First-principles data

Compound  Functional  Remark  Density [g/cm³]
amorphous Zr54La31Hf15 oxide  r2SCAN+rVV10  a learned potential made the glass  6.27